Calculated properties

Task: estimate the DFT-r2SCAN result for Sn₃NiSr (I4mm).
Answer: density 6.79 g/cm³, energy above competing phases 6 meV/atom, cohesive energy 3.65 eV/atom and states at Fermi level 0.35 per eV per atom

Q: What does GW (G₀W₀@r2SCAN) give for Ba5Mo2N7 (P-1) (start: r²SCAN)?
A: The calculated band gap is 1.78 eV.

Task: estimate the DFT-r2SCAN result for SnAl₃Ca₂ (Cm).
Answer: formation energy -0.37 eV per atom

Q: What does DFT-r2SCAN give for Pb₂Pt₃Te₂ (Pmmn)?
A: The density is 11.71 g/cm³, the cohesive energy is 4.23 eV/atom and the states at Fermi level is 0.24 per eV per atom.

Q: What does the bands' velocities (r2SCAN, with PBEsol's spin-orbit correction) give for SnPd₅Y (P4/mmm)?
A: The plasma energy in r2SCAN, with any correction for spin-orbit coupling is 4.00 eV.

Task: estimate the r2SCAN with the gap of HSE06, with independent particles result for Al3BC3 (P63/mmc).
Answer: film's extinction coefficient k at 248 nm 1.00 and film's refractive index n at 248 nm 3.37

Task: estimate the the bands' velocities (r2SCAN, with PBEsol's spin-orbit correction) result for Zr₄BaTe₈ (P3̄m1) (spin-orbit: if heavy).
Answer: plasma energy in r2SCAN, with any correction for spin-orbit coupling 2.48 eV

Task: estimate the DFT-r2SCAN result for sulvanite NbCu₃Te₄.
Answer: electronic permittivity 9.40